Computed values

Compound; System; Method; Remark; Result
HfO2 (T phase, P42/nmc symmetry); clamped to the polar phase's (001) plane at -3% biaxial strain, in its own lowest orientation; r²SCAN; not checked against measurements; calculated Eg 5.1 eV
polar o-phase of Hf0.5Zr0.5O2 (Pca2_1) with Sn substituting 6.25% of the cations and 1.56% of the O sites left vacant without charge compensation; stress-free, one quasi-random Hf15Zr15Sn2O63 cell, uniform polarization reversal through the tetragonal structure; HSE06 on r2SCAN+rVV10 geometries; -; calculated Eg (at the transition state) 3.9 eV
wurtzite AlN with In on 12.5% of the cation sites and Y on 12.5% of the cation sites; stress-free, one quasi-random Al36In6Y6N48 cell; HSE06; this method missed its lab check; calculated Eg (counting any defect levels) 3.9 eV
Hf0.5Zr0.5O2 + 6.25 at.% La (cation basis), orthorhombic Pbca, antipolar, with 1.56% of O sites empty to balance the dopant charge; clamped to the polar phase's (001) plane at 0% biaxial strain, in its own lowest orientation, one quasi-random Hf15Zr15La2O63 cell; HSE06 on r2SCAN+rVV10 geometries; not checked against measurements; calculated Eg (counting any defect levels) 5.1 eV
planar-constrained hexagonal h-AlN with 4.17% of the cations replaced by B; stress-free, one quasi-random Al46B2N48 cell; HSE06 on r2SCAN+rVV10 geometries; this method missed its lab check; calculated Eg (counting any defect levels) 4.4 eV
rutile TiO2 with 2 Al for Ti and 1 O vacancy in 8 formula units; lowest arrangement found, (100) film at -1% biaxial strain, space group P1; DD-PBE0 on r2SCAN+rVV10 geometries; not checked against measurements; calculated Eg 3.8 eV
TiO2 in the rutile structure with Y on 2 of the Ti sites and 1 O site left vacant in 8 formula units; lowest arrangement found, (001) film at 0% biaxial strain, space group Imm2; HSE06 on r2SCAN+rVV10 geometries; not checked against measurements; calculated Eg 4.2 eV
zinc- and vanadium-codoped wurtzite AlN, with 16.7% and 8.33% of cation sites occupied, respectively; stress-free, one quasi-random Al36Zn8V4N48 cell; PBEsol; the same calculation in HSE06 missed its lab check; calculated Eg (counting any defect levels) 0.4 eV